Compound & Case & Theory & Remark & Result \\
\hline
amorphous InGaZnO$_4$ (a-InGaZnO$_4$) & O atom (neighbours In at 2.11 Å (which has 5 O), In at 2.12 Å (5 O), In at 2.13 Å (5 O); 2.81 Å from the defect) at an O vacancy (charge 0; the missing O was bonded to 1 In, 1 Ga and 1 Zn; nearest metals Ga at 1.7 Å, Zn at 1.8 Å, In at 2.4 Å, Zn at 3.2 Å and In at 3.4 Å), 1 eV broadening, energies calibrated against the measured ZnO peak & r2SCAN with a full core hole & not checked against measurements; a learned potential made the glass & oxygen K-edge photoabsorption cross section at peak 1 of 4 1.30 Mb; O K-edge XAS intensity at the top of peak 2 of 4 (as a cross section) 0.53 Mb; absolute height of the 3rd of 4 oxygen K-edge absorption peaks 0.56 Mb; O K-edge XAS intensity at the top of peak 4 of 4 (as a cross section) 0.49 Mb \\
methylated a-SiO$_2$ slab modeling SiOCH, bearing 2.8 Si-CH$_3$ groups and 1.4 OH groups per nm² & reaction BuCCH → C6H9* + H* (by C-H scission, opening one of the surface's Si-O bonds; BuCCH = 1-hexyne), 1.45 nm² supercell, gas pressure 10 Pa & transition-state theory on HSE06-D3(BJ)//r2SCAN+rVV10 & r2SCAN+rVV10 missed its lab check on sticking probabilities; one patch of a glass that a learned potential made; the slab may have a lower form; with estimated vibrations & log10 k$_{fwd}$ (k$_{fwd}$ in s⁻¹, adsorbed reactant) at 250 °C -11.2 \\